Formula	Symmetry	Case	Theory	Remark	Result
KTlSSe	#24	-	DFT (r2SCAN)	-	hole effective mass m<sub>h</sub>* harmonically averaged over directions 0.643 m_e
Cu2ZnGeTe4	I-4	-0.5% biaxial strain in the (001) plane	MACE-MPA-0 (machine-learned potential)	without LO-TO splitting	highest-frequency Γ mode without LO–TO splitting 189 cm^-1
LuGaNb<sub>2</sub>O<sub>8</sub>	#8	-	HSE06+BSE	doubtful	E<sub>B</sub> of the lowest-lying direct exciton 0.730 eV; energy of the lowest optically active exciton 4.499 eV; 589 nm refractive index with excitonic contributions included 2.158
4H-SiC	-	+3% (10-10) biaxial strain	PET-OMAD-S (machine-learned potential)	-	E<sub>strained</sub> − E<sub>unstrained</sub> 28.75 meV atom⁻¹; half-trace of the in-plane stress tensor (compression negative) 14.20 GPa